Formula, Case, Method, Remark, Result
CH3C* on Ir(211), 1.09 nm² surface supercell, rev-vdW-DF2, -, "adlayer formation energy per adsorbate at 8.2/nm², with gaseous CH4 and H2 as reference states 1.04 eV; adlayer formation energy per adsorbate at 9.1/nm², with gaseous CH4 and H2 as reference states 1.20 eV; adlayer formation energy per adsorbate at 11.0/nm², with gaseous CH4 and H2 as reference states 1.51 eV"
layer of Cl adatoms on the Si-terminated (112) surface of tetragonal WSi2, 1.24 nm² surface supercell, optB88-vdW//rev-vdW-DF2, "not checked against measurements; the surface itself rearranges; may be far too high, as forms that rebuild the surface were set aside", "average formation energy per adsorbate at a coverage of 12.9 nm⁻², relative to gas-phase Cl2 -1.54 eV; average formation energy per adsorbate at a coverage of 14.5 nm⁻², relative to gas-phase Cl2 -0.88 eV"
Cp/Rh(211), 1.07 nm² surface supercell, rev-vdW-DF2, "not checked against measurements; a forced packing, past saturation", "adlayer formation energy per adsorbate at 4.7/nm², with gaseous CH4 and H2 as reference states 4.99 eV"
CH3O/NiSi2(111) adlayer system with Si termination, 1.15 nm² surface supercell, RPBE//rev-vdW-DF2, "not checked against measurements; the surface itself rearranges; may be far too high, as forms that rebuild the surface were set aside", "Ē_f per adsorbate (θ = 11.3 nm⁻², zero of energy: CH4(g), H2O(g), H2(g)) 1.50 eV"